Computed values

| crystal | space group | functional | remark | result |
|---|---|---|---|---|
| Ta7Pt6 | R-3m | MACE-MPA-0 (machine-learned potential) | - | polycrystalline shear modulus in the Voigt-Reuss-Hill approximation 80.83 GPa; modulus of elasticity (Hill average) 217.4 GPa; elastic tensor component C11 387.7 GPa; elastic tensor component C12 188.7 GPa; elastic tensor component C13 144.3 GPa; elastic tensor component C33 372.6 GPa |
| Ca3 Co1 O1 | Pm-3m, no. 221 | r²SCAN | doubtful | polycrystalline shear modulus in the Voigt-Reuss-Hill approximation 31.80 GPa; modulus of elasticity (Hill average) 79.04 GPa; elastic tensor component C11 84.76 GPa; νH 0.243; polycrystalline longitudinal sound velocity 5.585 km s⁻¹; shear sound speed (polycrystalline) 3.256 km s⁻¹ |
| K2 Pb1 S4 Zn2 | C2/m, no. 12 | SevenNet-l3i5 (machine-learned potential) | - | polycrystalline shear modulus in the Voigt-Reuss-Hill approximation 10.75 GPa; modulus of elasticity (Hill average) 28.20 GPa; νH 0.312; polycrystalline longitudinal sound velocity 3.205 km s⁻¹; shear sound speed (polycrystalline) 1.675 km s⁻¹; Debye temperature ΘD from the average sound velocity 187.8 K |
| Ni2W2Si3Ge | P4mm | MACE-MPA-0 (machine-learned potential) | doubtful: the cell is unstable against strain in DFT | polycrystalline shear modulus in the Voigt-Reuss-Hill approximation 29.62 GPa; modulus of elasticity (Hill average) 84.72 GPa; elastic tensor component C11 224.3 GPa; elastic tensor component C12 183.1 GPa; elastic tensor component C13 176.8 GPa; elastic tensor component C33 317.3 GPa |
| Sc6PtTe2 | P-62m | PET-OMAD-S (machine-learned potential) | - | polycrystalline shear modulus in the Voigt-Reuss-Hill approximation 38.87 GPa; modulus of elasticity (Hill average) 99.94 GPa; elastic tensor component C11 125.3 GPa; elastic tensor component C12 63.90 GPa; elastic tensor component C13 55.89 GPa; elastic tensor component C33 102.1 GPa |
| ordered CdSe0.5Te0.5 | P-4m2, no. 115 | PBEsol | - | polycrystalline shear modulus in the Voigt-Reuss-Hill approximation 14.53 GPa; modulus of elasticity (Hill average) 39.46 GPa; energy difference ΔE with respect to the Pmn21 phase 3.98 meV/atom; νH 0.358; polycrystalline longitudinal sound velocity 3.381 km s⁻¹ |
| As1 Ba1 O8 P1 Sr2 | R3m, no. 160 | MACE-MPA-0 (machine-learned potential) | - | polycrystalline shear modulus in the Voigt-Reuss-Hill approximation 35.11 GPa; modulus of elasticity (Hill average) 92.10 GPa; elastic tensor component C11 125.4 GPa; elastic tensor component C12 55.97 GPa; elastic tensor component C13 53.25 GPa; elastic tensor component C33 161.6 GPa |
| Ac1 Bi1 K2 S4 | P2/m, no. 10 | PET-MAD-S 1.6 (machine-learned potential) | - | polycrystalline shear modulus in the Voigt-Reuss-Hill approximation 22.80 GPa; modulus of elasticity (Hill average) 56.64 GPa; νH 0.242; polycrystalline longitudinal sound velocity 3.824 km s⁻¹; shear sound speed (polycrystalline) 2.231 km s⁻¹; Debye temperature ΘD from the average sound velocity 239.5 K |
| As3 Mg3 Pb2 Sb3 Sn1 | Cm, no. 8 | r²SCAN | - | polycrystalline shear modulus in the Voigt-Reuss-Hill approximation 16.68 GPa; modulus of elasticity (Hill average) 43.81 GPa; νH 0.313; polycrystalline longitudinal sound velocity 3.433 km s⁻¹; shear sound speed (polycrystalline) 1.791 km s⁻¹; Debye temperature ΘD from the average sound velocity 188.3 K |
| ordered Ga0.6Al0.4P0.8Sb0.2 | Imm2, no. 44 | PBEsol | - | polycrystalline shear modulus in the Voigt-Reuss-Hill approximation 43.95 GPa; modulus of elasticity (Hill average) 110.8 GPa; νH 0.261; estimated Vickers hardness (empirical correlation) 6.637 GPa; polycrystalline longitudinal sound velocity 5.917 km s⁻¹ |
| Cl2 Cs2 F4 Hf1 | C2/m, no. 12 | r²SCAN | - | polycrystalline shear modulus in the Voigt-Reuss-Hill approximation 5.46 GPa; modulus of elasticity (Hill average) 14.66 GPa; νH 0.341; polycrystalline longitudinal sound velocity 2.280 km s⁻¹; shear sound speed (polycrystalline) 1.119 km s⁻¹ |
| In2 S4 Te1 | C2/m, no. 12 | r2SCAN+D3(BJ) | - | polycrystalline shear modulus in the Voigt-Reuss-Hill approximation 12.03 GPa; modulus of elasticity (Hill average) 30.13 GPa; νH 0.252 |
| Ag1 Pt4 Y1 | F-43m, no. 216 | PET-OMat-S (machine-learned potential) | - | polycrystalline shear modulus in the Voigt-Reuss-Hill approximation 64.78 GPa; modulus of elasticity (Hill average) 171.3 GPa; elastic tensor component C11 231.3 GPa; elastic tensor component C12 125.5 GPa; elastic tensor component C44 74.17 GPa; νH 0.322 |
| Gd3Sn7 | Cmmm | MACE-MPA-0 (machine-learned potential) | - | polycrystalline shear modulus in the Voigt-Reuss-Hill approximation 34.34 GPa; modulus of elasticity (Hill average) 85.20 GPa; νH 0.241; polycrystalline longitudinal sound velocity 3.518 km s⁻¹; shear sound speed (polycrystalline) 2.056 km s⁻¹; Debye temperature ΘD from the average sound velocity 227.3 K |
| titanium orthosilicate | Cmmm, no. 65 | rigid-ion Morse (force field) | - | polycrystalline shear modulus in the Voigt-Reuss-Hill approximation 128.8 GPa; modulus of elasticity (Hill average) 332.9 GPa; νH 0.293; polycrystalline longitudinal sound velocity 10.31 km s⁻¹; shear sound speed (polycrystalline) 5.581 km s⁻¹; Debye temperature ΘD from the average sound velocity 879.6 K |
| Ta4Cu5 | I4/mmm | PET-OMat-S (machine-learned potential) | - | polycrystalline shear modulus in the Voigt-Reuss-Hill approximation 45.11 GPa; modulus of elasticity (Hill average) 123.3 GPa; elastic tensor component C11 185.4 GPa; elastic tensor component C12 115.9 GPa; elastic tensor component C13 155.4 GPa; elastic tensor component C33 203.2 GPa |